a-HfO2 with an OH site density of 6.7 sites/nm², reaction O-H* + SiH3(nBu) → O-SiH2(nBu)* + H2 (SiH3(nBu) = butylsilane), A = 1.19 nm², P = 10 Pa / transition-state theory on r²SCAN+rVV10 (remark: this method missed its lab check on sticking probabilities; a lower path may exist; one patch of a glass that a learned potential made) / log10 of the net rate per site in s⁻¹, ignoring competing reactions (150 °C): -5.1 / log10 of the net rate per site in s⁻¹, ignoring competing reactions (250 °C): -4.6 / log10 of the net rate per site in s⁻¹, ignoring competing reactions (350 °C): -4.2 / log10 of the net rate per site in s⁻¹, ignoring competing reactions (450 °C): -3.9